DFT results

an O vacancy near the interface of monoclinic ZrO2(001) on amorphous SiO2, 1.8 Å into the monoclinic ZrO2 from interface 2, at a site bonded to 3 Zr by HSE06 (remark: one site in one model; this method missed its lab check) -> defect level (+1/0) measured from the valence band edge of monoclinic ZrO2 4.18 eV, (+1/0) CTL below the CBM of m-ZrO2 1.03 eV, +1/0 CTL referenced to the VBM of amorphous SiO2 4.80 eV, trap depth below the conduction band of amorphous SiO2, +1/0 transition 2.67 eV